Simulation summary

Crystal  Space group  Case  Functional  Remark  E_form [eV atom⁻¹]  experimental value
Ta2NbSi6  C222  -  vdW-DF-C09  doubtful: it includes the strain energy of another functional's geometry  -0.57  -
BiSbI6  R3  -  PBE+D3  doubtful: it includes the strain energy of another functional's geometry  -0.71  -
W2MoSi6  C222  -  DFT (PBEsol)  doubtful: it includes the strain energy of another functional's geometry  -0.44  -
PbSnSSe  R3m  -  DFT-LDA  doubtful: it includes the strain energy of another functional's geometry  -0.57  -
Hg2ZnTe3  Imm2  -  DFT (PBE)  -  -0.26  -
Hf2ZrSeS5  -  sheet  DFT (PBEsol)  -  -1.54  -
ordered Ga0.5Al0.5As  Cm  -  DFT (PBEsol)  -  -0.37  -
GeIn2Te4  R-3m  -  PET-OMat-S (machine-learned potential)  doubtful: it includes the strain energy of another functional's geometry  -0.20  -
W2Re2S4Te3Se  Pm  -  DFT (PBE)  doubtful: it includes the strain energy of another functional's geometry  -0.26  -
Nb2AlC MAX phase  P63/mmc  -  MACE-MPA-0 (machine-learned potential)  -  -0.57  -
GeBi2Se2Te2  R3m  nanosheet, 1L  rev-vdW-DF2  -  -0.17  -
gamma-germanium nitride  -  -  DFT (PBE)  doubtful: it includes the strain energy of another functional's geometry  0.07  Ge3N4 (phase not stated): formation enthalpy -15.1 kcal/mol (298 K)
Ga2AlInAs2BiSb  Pm  -  PBE+D3(BJ)  doubtful: it includes the strain energy of another functional's geometry  -0.12  -
ordered BeBr0.5Cl1.5  Cm  -  PBE+D3(BJ)  -  -1.40  -
WMo2AlN4  Cm  -  r2SCAN meta-GGA  doubtful: it includes the strain energy of another functional's geometry  -0.49  -
LuPtSn  P-62m  -  r2SCAN meta-GGA  -  -1.14  -
Ag3PdZn4  R-3m  -  DFT (PBEsol)  -  -0.15  -
CSi3  P3m1  -  DFT-LDA  doubtful: it includes the strain energy of another functional's geometry  0.31  -
InGaAlAs3  P3m1  -  DFT (PBEsol)  doubtful: it includes the strain energy of another functional's geometry  -0.29  -
TiTaAl4  Amm2  -  r2SCAN+SOC  doubtful: it includes the strain energy of another functional's geometry  -0.38  -
tantalum pentoxide  Cmmm  -  r2SCAN meta-GGA  doubtful: it includes the strain energy of another functional's geometry  -3.10  Ta2O5 (phase not stated): formation enthalpy -2050 kJ/mol (293 K)
In6Ga6P9Sb2As  Pm  -  PET-OMat-S (machine-learned potential)  -  -0.24  -
PtSeTe  P3m1  -  rev-vdW-DF2  -  -0.37  -
Si3GeC2O2S2  P1  -  DFT-LDA  doubtful: it includes the strain energy of another functional's geometry  -0.77  -